- Ge2BiSbS5 (space group R3m, rhombohedral): rVV10 E_f -0.38 eV atom⁻¹
- ordered AlSe0.5S0.5 (space group R3m, rhombohedral): SevenNet-l3i5+D3(BJ) (machine-learned potential) E_f -0.78 eV atom⁻¹
- Hf5Al2C3 (space group R-3m): DFT-PBE E_f -0.80 eV atom⁻¹
- TiSi3O8 (space group R3m, rhombohedral): SevenNet-l3i5 (machine-learned potential) E_f -2.82 eV atom⁻¹
- ordered Sc0.25In0.5Al0.25N (space group C2/m, monoclinic): MACE-MPA-0 (machine-learned potential) E_f -0.57 eV atom⁻¹
- ordered WSe0.5Te1.5 (space group P-6m2, hexagonal), P3m1-ordered, unlike-pair fraction 15%: PET-OMat-S+D3(BJ) (machine-learned potential) E_f -0.18 eV atom⁻¹
- GaAlO3 (space group R-3c, rhombohedral): DFT-PBEsol E_f -2.46 eV atom⁻¹
- Y12Ni6In (space group Im-3, cubic): DFT-PBE E_f -0.37 eV atom⁻¹
- ruthenium monosilicide (space group P63/mmc, hexagonal): DFT-PBE E_f -0.39 eV atom⁻¹; vs measured: RuSi (phase not stated): formation enthalpy -67 kJ/mol (298 K)
- technetium dioxide (space group Fm-3m, cubic): DFT-PBEsol E_f -1.23 eV atom⁻¹; vs measured: TcO2 (P21/c): formation enthalpy -103.4 kcal/mol (298 K)
- RuIrNiSi6 (space group I4mm, tetragonal): DFT-PBEsol (remark: doubtful: it includes the strain energy of another functional's geometry) E_f -0.44 eV atom⁻¹
- ordered WS0.5Se1.5 (space group P3m1, trigonal): PBE+D3(BJ) E_f -0.66 eV atom⁻¹
- ordered Al0.75Ga0.25P0.5As0.5 (space group Fmm2, orthorhombic): PET-OMAD-S (machine-learned potential) E_f -0.46 eV atom⁻¹
- Sr3CoFe2O6 (space group P4/mmm, tetragonal): r²SCAN+rVV10 E_f -2.20 eV atom⁻¹
- Ni2AlFe (space group P4/mmm, tetragonal): PET-OMat-S (machine-learned potential) E_f -0.31 eV atom⁻¹
- KLaZr2O6 (space group Imm2, orthorhombic): SevenNet-l3i5 (machine-learned potential) E_f -3.14 eV atom⁻¹
- BiP4TaO10 (space group Pc, monoclinic): DFT-PBE E_f -1.67 eV atom⁻¹
- zirconium orthosilicate (space group P21, monoclinic): MACE-MPA-0 (machine-learned potential) E_f -3.13 eV atom⁻¹; vs measured: ZrSiO4 (zircon, I41/amd): formation enthalpy -2033.4 kJ/mol
- SrFe2Si2O8 (space group P-3, trigonal): PBE+U E_f -2.72 eV atom⁻¹
- Ga2NP (space group P-3m1): DFT-PBEsol E_f 0.21 eV atom⁻¹
- MnFe2Pt3Ni6 (space group Pmm2, orthorhombic): PET-OMat-S (machine-learned potential) E_f -0.20 eV atom⁻¹
- Cd6S2Se3Te (space group P3m1, trigonal): PET-MAD-S 1.6 (machine-learned potential) E_f -0.74 eV atom⁻¹
- Hg2Sb2Te5 (space group P3m1, trigonal), P3m1-ordered, unlike-pair fraction 29%: DFT-PBEsol E_f -0.07 eV atom⁻¹
- Cu3Co (space group Pmm2, orthorhombic): PET-OMat-S (machine-learned potential) E_f 0.13 eV atom⁻¹
- ordered Sn0.5Ge0.5S0.5Te0.5 (space group R3m, rhombohedral): rev-vdW-DF2 E_f -0.31 eV atom⁻¹
- Mo3NbS8 (space group P-6m2): DFT-r2SCAN (remark: doubtful: it includes the strain energy of another functional's geometry) E_f -1.00 eV atom⁻¹
- HfSnO4 (space group R-3m, rhombohedral): DFT (LDA) (remark: doubtful: it includes the strain energy of another functional's geometry) E_f -2.88 eV atom⁻¹
- orthorhombic bismuth niobate: MACE-MPA-0+D3(BJ) (machine-learned potential) E_f -2.27 eV atom⁻¹
- Cu2NF (space group P-4m2, tetragonal): revPBE E_f -0.14 eV atom⁻¹
- Pb3ZnO4 (space group Cm, monoclinic): rev-vdW-DF2 E_f -1.14 eV atom⁻¹
- InBN2 (space group R3m, rhombohedral): DFT-PBEsol E_f 0.05 eV atom⁻¹
- Cd3Zn3TeS2Se3 (space group P31m): DFT (LDA) E_f -0.55 eV atom⁻¹